Zr2TiTl (P4/mmm) by r2SCAN meta-GGA → heat of formation -0.11 eV atom⁻¹
Ba2Ru3Zn14 (R-3m) by r2SCAN meta-GGA → net magnetic moment μ 0.12 Bohr magnetons per atom